crystal; symmetry; system; functional; true tensile stress at 1% strain [GPa]; true tensile stress at 2.5% strain [GPa]; true tensile stress at 5% strain [GPa]; true tensile stress at 7.5% strain [GPa]; true tensile stress at 10% strain [GPa]; true tensile stress at 12.5% strain [GPa]
Rh2Si; Pnma; Co2Si-type structure, axes b < a < c, in tension along [100], other stresses relaxed; RPBE; 0.82; 1.91; 3.35; 4.59; 6.00; 7.66